First-principles data

| Crystal | Symmetry | Case | Method | Result |
|---|---|---|---|---|
| hexagonal AgF (silver fluoride) | #194 | (10-10) surface, 5.3 Å film | PBEsol | work function 5.72 eV |
| monoclinic ordered Cd0.6Zn0.4Te0.2Se0.8 | #8 | - | PBEsol | energy of formation -0.54 eV per atom |